Within HSE06-D3(BJ)//r2SCAN+rVV10 with a CCSD(T) cluster correction, the etch step (*O)2SiF2 + HCl(g) + H2O(g) → (*O)SiClF2 + *OH + H2O(g) (HCl breaking the Si-O back bond, with H2O as the proton's relay) on α-quartz SiO2(0001) with 9.7 geminal silanols per nm² (1.44 nm² cell) (remark: not checked against measurements; a better way to the gas may need less) is found to have a desorption energy of the gas-phase product of 0.54 eV.